Relaxed structures from a DFT study of interstitial O at the Sb core of the 90° Shockley partial in GaSb (F-43m)

They can include metastable forms and reference structures, such as a clean host or a free molecule. Learned potentials proposed many of the starting structures, and made any amorphous part.

The defect in the dipole's cell (Ga288OSb288, charge +2), relaxed in r2SCAN:
577
Lattice="21.2393 -21.3152 0.0118 23.7565 21.3152 -0.032 0 0 17.3492" pbc="T T T"
Sb 22.116 -18.203 0.012
Ga 24.596 -17.307 0.012
Sb 16.968 -14.635 0.006
Sb 24.482 -14.65 0.007
Ga 19.477 -13.748 0.012
Ga 26.951 -13.72 0.002
Sb 11.882 -11.096 0.018
Sb 19.44 -11.085 0.007
Sb 26.915 -11.077 0
Ga 21.949 -10.206 0.005
Sb 29.421 -7.569 -0.004
Sb 21.983 -7.543 0.006
Ga 24.49 -6.656 0.002
Ga 31.913 -6.709 0.017
Ga 9.31 -6.621 0.015
Ga 16.982 -6.646 -0.001
Sb 31.955 -4.055 0.024
Sb 9.218 -3.953 0.017
Sb 24.613 -3.993 0.002
Ga 4.154 -3.102 0.018
Ga 19.654 -3.109 -0.001
Ga 27.123 -3.096 -0.006
Sb 20.01 -0.46 -0.001
Ga 1.231 0.454 0.034
Sb 22.861 3.104 -0.006
Sb 38.326 3.074 -0.01
Sb 15.523 3.228 -0.001
Ga 33.098 3.873 0.015
Ga 25.385 4.01 -0.01
Ga 40.829 4.019 -0.015
Ga 18 4.051 -0.002
Sb 33.104 6.582 0.01
Sb 18.072 6.685 0.005
Sb 25.507 6.669 -0.005
Ga 28.029 7.547 -0.004
Ga 35.626 7.522 -0.011
Ga 20.557 7.561 -0.004
Sb 13.123 10.177 -0.015
Sb 20.581 10.209 0.003
Sb 28.069 10.213 -0.004
Ga 15.609 11.04 0.026
Ga 23.068 11.108 -0.007
Ga 30.586 11.1 0.007
Sb 23.029 13.766 -0.008
Sb 30.56 13.772 -0.007
Ga 18.062 14.566 -0.013
Ga 25.523 14.657 -0.011
Sb 25.412 17.318 -0.016
Ga 20.402 18.189 -0.013
Sb 3.771 -0.445 0.098
Ga 8.597 0.432 0.081
Sb 15.585 13.68 0.066
Ga 34.481 -3.363 0.179
Ga 14.95 0.668 0.332
Sb 35.023 -0.871 1.106
Ga 12.659 0.657 1.338
Sb 13.23 -3.861 2.004
Sb 37.747 -0.675 1.997
Sb 11.877 3.147 2.026
Sb 30.625 -11.103 2.147
Ga 13.175 -6.551 2.094
Ga 15.857 -3.048 2.141
Sb 31.111 -0.506 2.137
Sb 23.727 -0.444 2.146
Ga 26.277 0.46 2.085
Ga 42.507 0.474 2.142
Sb 26.644 3.106 2.145
Ga 29.219 3.964 2.149
Ga 7.034 4.054 2.121
Ga 14.292 4.138 2.132
Ga 9.418 7.583 2.101
Ga 24.125 18.196 2.149
Sb 18.378 -18.19 2.174
Ga 20.871 -17.292 2.18
Sb 20.745 -14.639 2.176
Sb 28.185 -14.622 2.153
Ga 15.65 -13.799 2.176
Ga 23.239 -13.756 2.172
Sb 15.648 -11.108 2.168
Sb 23.196 -11.099 2.17
Ga 33.127 -10.294 2.162
Ga 10.624 -10.162 2.188
Ga 18.17 -10.209 2.178
Ga 25.685 -10.206 2.172
Sb 33.109 -7.665 2.169
Sb 25.711 -7.553 2.17
Sb 10.637 -7.464 2.178
Sb 18.21 -7.535 2.184
Ga 20.736 -6.659 2.175
Ga 28.205 -6.678 2.163
Sb 5.458 -3.966 2.195
Sb 20.864 -3.994 2.182
Sb 28.298 -4.022 2.164
Ga 38.044 -3.3 2.198
Ga 30.79 -3.157 2.2
Ga 23.39 -3.095 2.165
Ga 7.969 -3.025 2.228
Sb 16.409 -0.431 2.241
Ga 18.9 0.445 2.198
Ga 5.082 0.459 2.248
Sb 34.293 2.946 2.244
Sb 4.593 3.103 2.17
Sb 19.154 3.101 2.169
Ga 36.924 3.84 2.167
Ga 21.649 3.998 2.164
Sb 29.303 6.641 2.155
Sb 36.881 6.557 2.151
Sb 14.352 6.75 2.171
Sb 21.769 6.655 2.166
Ga 31.849 7.501 2.186
Ga 16.85 7.553 2.173
Ga 24.267 7.56 2.162
Sb 16.857 10.187 2.189
Sb 24.31 10.222 2.164
Sb 31.872 10.199 2.17
Ga 19.336 11.08 2.171
Ga 26.815 11.115 2.161
Sb 19.296 13.728 2.172
Sb 26.792 13.781 2.16
Ga 21.771 14.637 2.162
Ga 29.302 14.682 2.165
Sb 21.653 17.293 2.153
Sb 23.773 20.856 2.157
Ga 35.59 -6.843 2.284
Sb 35.581 -4.203 2.414
Sb 7.67 -0.361 2.413
Ga 33.515 0.422 2.821
Sb 12.67 -0.38 3.87
Ga 12.076 -2.978 4.225
Ga 29.855 0.447 4.239
Ga 10.677 4.098 4.225
Sb 22.121 -18.201 4.349
Ga 24.601 -17.305 4.35
Sb 24.474 -14.655 4.342
Sb 16.968 -14.648 4.34
Ga 19.477 -13.759 4.342
Ga 26.956 -13.771 4.337
Sb 11.882 -11.109 4.349
Sb 19.443 -11.097 4.34
Sb 26.901 -11.124 4.335
Ga 29.385 -10.26 4.322
Ga 14.391 -10.161 4.326
Ga 21.95 -10.216 4.338
Sb 21.985 -7.555 4.337
Sb 29.375 -7.627 4.332
Sb 14.411 -7.466 4.301
Ga 31.876 -6.859 4.34
Ga 24.485 -6.659 4.335
Ga 16.955 -6.61 4.35
Sb 31.868 -4.242 4.341
Sb 24.604 -4.001 4.331
Ga 4.121 -3.114 4.35
Ga 19.618 -3.087 4.346
Ga 27.107 -3.111 4.329
Sb 27.369 -0.455 4.301
Sb 41.261 -0.463 4.273
Ga 1.246 0.461 4.33
Ga 38.705 0.455 4.257
Sb 15.442 3.098 4.277
Sb 22.873 3.104 4.328
Sb 30.441 3.059 4.349
Sb 38.326 3.094 4.32
Sb 8.203 3.222 4.323
Ga 17.928 3.98 4.33
Ga 25.399 4.006 4.314
Ga 40.844 4.009 4.308
Sb 18.04 6.635 4.341
Sb 10.653 6.728 4.256
Sb 25.521 6.671 4.323
Ga 20.53 7.528 4.332
Ga 35.628 7.505 4.326
Ga 13.13 7.59 4.338
Ga 28.044 7.561 4.317
Sb 13.118 10.214 4.343
Sb 20.566 10.182 4.335
Sb 28.093 10.236 4.323
Ga 23.053 11.092 4.332
Ga 30.616 11.143 4.327
Sb 23.017 13.751 4.331
Sb 30.624 13.833 4.324
Ga 25.509 14.643 4.325
Sb 25.389 17.302 4.319
Ga 20.427 18.196 4.329
Ga 9.391 -6.501 4.355
Sb 39.243 -4.096 4.39
Sb 17.047 -3.936 4.36
Sb 9.414 -3.789 4.357
Sb 3.756 -0.455 4.351
Sb 19.986 -0.439 4.418
Ga 15.154 0.427 4.391
Ga 22.534 0.453 4.351
Ga 33.075 3.881 4.413
Sb 33.095 6.583 4.386
Ga 15.623 11.018 4.369
Sb 15.612 13.646 4.416
Ga 18.07 14.576 4.36
Ga 34.276 -3.306 4.576
Ga 8.785 0.655 4.681
Sb 33.745 -0.73 5.214
Ga 11.069 0.642 5.691
Sb 31.075 -0.684 6.292
Ga 42.514 0.461 6.438
Sb 11.825 3.131 6.373
Ga 9.427 7.568 6.444
Sb 18.361 -18.202 6.516
Ga 20.858 -17.305 6.518
Sb 20.734 -14.648 6.516
Sb 28.183 -14.614 6.522
Ga 23.23 -13.769 6.514
Ga 15.702 -13.74 6.507
Sb 15.672 -11.07 6.492
Sb 23.183 -11.111 6.511
Sb 30.628 -11.109 6.488
Ga 33.117 -10.262 6.523
Ga 10.624 -10.17 6.516
Ga 18.192 -10.196 6.506
Ga 25.673 -10.226 6.502
Sb 25.688 -7.576 6.506
Sb 33.109 -7.635 6.533
Sb 10.636 -7.473 6.519
Sb 18.227 -7.533 6.501
Ga 20.749 -6.658 6.504
Ga 28.18 -6.723 6.503
Ga 13.17 -6.556 6.49
Sb 28.234 -4.081 6.508
Sb 5.432 -3.996 6.508
Sb 20.875 -3.999 6.5
Sb 13.219 -3.862 6.477
Ga 30.719 -3.291 6.492
Ga 37.97 -3.177 6.519
Ga 23.399 -3.102 6.501
Ga 7.932 -3.048 6.505
Sb 23.74 -0.452 6.51
Sb 37.661 -0.512 6.452
Ga 26.242 0.48 6.488
Sb 4.592 3.117 6.509
Sb 19.129 3.089 6.504
Sb 26.617 3.122 6.496
Ga 14.31 3.998 6.463
Ga 21.64 3.984 6.493
Ga 29.168 4.006 6.483
Ga 37.046 3.993 6.521
Ga 7.045 4.065 6.519
Sb 14.332 6.647 6.487
Sb 21.763 6.647 6.5
Sb 29.283 6.67 6.495
Sb 36.95 6.66 6.496
Ga 16.821 7.516 6.511
Ga 24.265 7.546 6.491
Ga 31.821 7.541 6.521
Sb 16.848 10.157 6.535
Sb 24.306 10.208 6.497
Sb 31.862 10.224 6.503
Ga 19.334 11.046 6.508
Ga 26.812 11.098 6.491
Sb 19.311 13.691 6.512
Sb 26.781 13.763 6.491
Ga 21.774 14.638 6.501
Ga 29.287 14.658 6.485
Sb 21.669 17.298 6.499
Ga 24.14 18.205 6.494
Sb 23.814 20.87 6.475
Ga 35.599 -6.82 6.586
Ga 15.812 -3.01 6.552
Sb 7.337 -0.432 6.613
Ga 18.675 0.448 6.578
Ga 4.856 0.456 6.557
Sb 34.525 3.069 6.611
Sb 35.578 -4.189 6.663
Sb 16.074 -0.351 6.734
Ga 35.248 0.509 6.99
Sb 11.065 -0.414 8.204
Ga 30.087 0.459 8.55
Sb 14.444 -7.513 8.637
Ga 11.723 -3.007 8.551
Sb 27.518 -0.455 8.596
Sb 41.387 -0.467 8.632
Ga 38.899 0.431 8.569
Sb 30.465 3.096 8.625
Ga 10.692 4.079 8.558
Sb 10.645 6.707 8.611
Sb 22.121 -18.204 8.688
Ga 24.599 -17.307 8.687
Sb 16.969 -14.636 8.683
Sb 24.483 -14.65 8.682
Ga 19.478 -13.749 8.686
Ga 26.952 -13.719 8.677
Sb 11.881 -11.094 8.69
Sb 19.439 -11.086 8.682
Sb 26.916 -11.077 8.674
Ga 14.403 -10.192 8.665
Ga 21.947 -10.207 8.679
Ga 29.41 -10.214 8.657
Sb 29.425 -7.568 8.671
Sb 21.979 -7.545 8.681
Ga 24.485 -6.658 8.677
Ga 31.918 -6.707 8.693
Ga 9.31 -6.618 8.686
Ga 16.981 -6.646 8.674
Sb 31.967 -4.056 8.694
Sb 39.213 -4.105 8.665
Sb 9.218 -3.951 8.691
Sb 17.104 -3.984 8.668
Sb 24.601 -3.996 8.678
Ga 4.158 -3.103 8.695
Ga 19.653 -3.109 8.675
Ga 27.108 -3.1 8.671
Sb 20.007 -0.46 8.674
Ga 1.238 0.454 8.715
Ga 22.518 0.456 8.657
Sb 8.266 3.108 8.659
Sb 22.857 3.104 8.668
Sb 38.349 3.06 8.677
Sb 15.523 3.228 8.674
Ga 33.071 3.915 8.711
Ga 18 4.05 8.673
Ga 25.379 4.012 8.663
Ga 40.844 4.019 8.664
Sb 33.094 6.61 8.681
Sb 18.073 6.683 8.681
Sb 25.503 6.671 8.667
Ga 13.134 7.546 8.651
Ga 35.626 7.525 8.661
Ga 20.559 7.558 8.672
Ga 28.024 7.551 8.666
Sb 13.125 10.174 8.66
Sb 20.584 10.205 8.681
Sb 28.067 10.217 8.667
Ga 15.613 11.033 8.701
Ga 23.07 11.105 8.668
Ga 30.581 11.109 8.669
Sb 15.589 13.669 8.745
Sb 23.032 13.763 8.669
Sb 30.559 13.778 8.662
Ga 18.06 14.568 8.665
Ga 25.525 14.655 8.664
Sb 25.417 17.316 8.661
Ga 20.409 18.182 8.664
Sb 3.777 -0.445 8.776
Ga 8.597 0.432 8.755
Ga 34.468 -3.262 8.865
Ga 14.951 0.667 9.007
Sb 34.998 -0.683 9.388
Ga 12.66 0.657 10.013
Sb 37.632 -0.656 10.621
Sb 13.231 -3.858 10.678
Sb 11.878 3.147 10.7
Sb 28.185 -14.623 10.828
Ga 23.24 -13.755 10.847
Sb 15.649 -11.103 10.843
Sb 23.196 -11.098 10.844
Sb 30.625 -11.104 10.821
Ga 33.126 -10.295 10.835
Ga 25.686 -10.205 10.846
Sb 33.113 -7.669 10.84
Sb 25.711 -7.552 10.843
Ga 28.205 -6.676 10.835
Ga 13.176 -6.547 10.767
Sb 28.298 -4.019 10.836
Ga 38.007 -3.272 10.85
Ga 23.388 -3.095 10.845
Ga 15.858 -3.046 10.816
Sb 31.08 -0.496 10.776
Sb 23.72 -0.443 10.826
Ga 26.264 0.464 10.77
Ga 42.51 0.472 10.82
Sb 4.594 3.102 10.847
Sb 19.154 3.101 10.846
Sb 26.634 3.11 10.82
Ga 36.928 3.858 10.834
Ga 21.65 3.997 10.841
Ga 29.203 3.976 10.822
Ga 7.035 4.054 10.796
Ga 14.293 4.138 10.807
Sb 36.882 6.57 10.824
Sb 14.353 6.749 10.846
Sb 21.771 6.653 10.842
Sb 29.295 6.652 10.826
Ga 31.831 7.539 10.847
Ga 9.418 7.582 10.776
Ga 16.852 7.551 10.849
Ga 24.268 7.56 10.839
Sb 24.311 10.221 10.841
Sb 31.865 10.225 10.835
Ga 19.337 11.08 10.847
Ga 26.817 11.115 10.837
Sb 19.296 13.729 10.849
Sb 26.794 13.78 10.836
Ga 21.772 14.634 10.838
Ga 29.303 14.681 10.84
Sb 21.657 17.29 10.83
Ga 24.128 18.195 10.825
Sb 23.775 20.855 10.836
Sb 18.389 -18.191 10.851
Ga 20.879 -17.291 10.856
Sb 20.747 -14.638 10.85
Ga 15.653 -13.792 10.851
Ga 10.625 -10.154 10.859
Ga 18.172 -10.207 10.853
Sb 10.638 -7.458 10.851
Sb 18.21 -7.533 10.86
Ga 35.59 -6.826 10.949
Ga 20.736 -6.658 10.851
Sb 5.461 -3.967 10.871
Sb 20.863 -3.993 10.859
Ga 30.79 -3.155 10.859
Ga 7.971 -3.025 10.903
Sb 16.41 -0.43 10.917
Ga 18.902 0.446 10.876
Ga 5.084 0.458 10.926
Sb 34.275 3.016 10.93
Sb 16.858 10.184 10.866
Sb 35.565 -4.196 11.046
Sb 7.672 -0.361 11.089
Ga 33.519 0.451 11.253
Sb 12.67 -0.38 12.546
Ga 12.077 -2.977 12.9
Sb 41.228 -0.464 12.929
Ga 38.656 0.447 12.913
Ga 29.875 0.457 12.908
Ga 10.678 4.098 12.9
Sb 10.654 6.728 12.931
Sb 22.123 -18.201 13.026
Ga 24.602 -17.304 13.026
Sb 24.475 -14.654 13.017
Sb 16.968 -14.646 13.014
Ga 19.478 -13.757 13.015
Ga 26.956 -13.77 13.011
Sb 11.884 -11.093 13.021
Sb 19.445 -11.095 13.015
Sb 26.901 -11.123 13.01
Ga 29.385 -10.258 12.995
Ga 14.395 -10.151 12.999
Ga 21.952 -10.214 13.012
Sb 21.988 -7.553 13.012
Sb 29.376 -7.625 13.003
Sb 14.413 -7.459 12.975
Ga 31.876 -6.856 13.006
Ga 24.489 -6.656 13.009
Ga 16.958 -6.606 13.025
Ga 9.392 -6.501 13.031
Sb 31.875 -4.239 13.001
Sb 39.224 -4.077 13.039
Sb 24.612 -3.998 13.006
Sb 17.048 -3.933 13.036
Sb 9.415 -3.789 13.033
Ga 4.122 -3.116 13.027
Ga 19.62 -3.085 13.023
Ga 27.116 -3.103 13.003
Sb 3.756 -0.456 13.028
Sb 27.386 -0.447 12.974
Ga 1.246 0.461 13.007
Ga 22.537 0.453 13.035
Sb 15.442 3.099 12.953
Sb 22.873 3.104 13.007
Sb 30.436 3.079 13.013
Sb 38.324 3.097 12.985
Sb 8.204 3.222 12.998
Ga 17.929 3.98 13.007
Ga 25.399 4.007 12.994
Ga 40.843 4.009 12.976
Sb 18.041 6.635 13.018
Sb 25.522 6.672 13.001
Sb 33.079 6.651 13.04
Ga 20.531 7.527 13.008
Ga 35.63 7.525 12.997
Ga 13.13 7.591 13.013
Ga 28.044 7.564 12.996
Sb 13.118 10.215 13.017
Sb 20.567 10.181 13.01
Sb 28.093 10.238 13
Ga 15.622 11.022 13.042
Ga 23.054 11.091 13.009
Ga 30.616 11.146 13.007
Sb 23.017 13.751 13.007
Sb 30.625 13.836 13.002
Ga 18.059 14.589 13.026
Ga 25.51 14.642 13.002
Sb 25.389 17.301 12.996
Ga 20.415 18.2 12.994
Sb 19.989 -0.438 13.097
Ga 15.154 0.428 13.066
Ga 33.037 3.979 13.061
Sb 15.606 13.65 13.08
Ga 34.282 -3.287 13.192
Ga 8.787 0.655 13.357
Sb 33.778 -0.697 13.673
Ga 11.07 0.643 14.367
Sb 31.153 -0.664 14.93
Sb 11.826 3.132 15.049
Ga 30.747 -3.265 15.149
Sb 37.627 -0.515 15.127
Ga 42.491 0.461 15.101
Ga 14.31 3.999 15.138
Ga 9.427 7.569 15.118
Sb 23.798 20.871 15.143
Sb 18.355 -18.2 15.187
Ga 20.854 -17.304 15.192
Sb 20.733 -14.647 15.19
Sb 28.183 -14.614 15.196
Ga 23.23 -13.767 15.188
Ga 15.712 -13.721 15.18
Sb 15.679 -11.055 15.165
Sb 23.185 -11.109 15.185
Sb 30.627 -11.108 15.162
Ga 33.116 -10.259 15.197
Ga 10.626 -10.168 15.194
Ga 18.198 -10.188 15.18
Ga 25.675 -10.22 15.176
Sb 25.695 -7.569 15.18
Sb 33.104 -7.631 15.204
Sb 10.637 -7.471 15.195
Sb 18.232 -7.526 15.176
Ga 20.754 -6.654 15.179
Ga 28.189 -6.711 15.174
Ga 13.171 -6.554 15.166
Sb 28.257 -4.066 15.179
Sb 5.433 -3.998 15.186
Sb 20.881 -3.995 15.176
Sb 13.219 -3.861 15.153
Ga 37.971 -3.172 15.185
Ga 23.407 -3.099 15.177
Ga 7.933 -3.049 15.181
Ga 15.811 -3.009 15.227
Sb 23.758 -0.451 15.189
Ga 4.858 0.456 15.232
Ga 26.268 0.477 15.17
Sb 4.593 3.117 15.185
Sb 19.13 3.089 15.181
Sb 26.623 3.121 15.173
Sb 34.507 3.182 15.173
Ga 21.641 3.985 15.17
Ga 29.174 4.006 15.16
Ga 37.045 4.035 15.17
Ga 7.046 4.066 15.194
Sb 14.332 6.649 15.161
Sb 21.764 6.647 15.176
Sb 29.287 6.671 15.173
Sb 36.962 6.693 15.166
Ga 16.82 7.519 15.186
Ga 24.267 7.546 15.169
Ga 31.824 7.546 15.211
Sb 16.846 10.162 15.209
Sb 24.307 10.208 15.174
Sb 31.863 10.228 15.185
Ga 19.331 11.051 15.179
Ga 26.813 11.097 15.17
Sb 19.305 13.698 15.177
Sb 26.782 13.762 15.168
Ga 21.769 14.642 15.174
Ga 29.288 14.655 15.164
Sb 21.658 17.304 15.169
Ga 24.132 18.207 15.165
Ga 35.593 -6.815 15.252
Sb 35.576 -4.179 15.293
Sb 7.337 -0.433 15.289
Ga 18.674 0.448 15.254
Sb 16.073 -0.35 15.41
Ga 35.227 0.639 15.413
Sb 11.065 -0.415 16.88
Ga 11.722 -3.008 17.227
Ga 30.16 0.453 17.222
Ga 38.876 0.451 17.225
O 34.789 0.585 17.189
Ga 10.692 4.081 17.233
Ga 14.404 -10.192 17.34
Ga 29.409 -10.215 17.331
Sb 14.445 -7.513 17.313
Sb 39.21 -4.109 17.332
Sb 17.105 -3.984 17.343
Sb 27.566 -0.456 17.272
Sb 41.368 -0.459 17.303
Ga 22.522 0.456 17.329
Sb 8.267 3.109 17.333
Sb 30.485 3.092 17.296
Sb 10.645 6.708 17.286
Ga 13.134 7.548 17.325
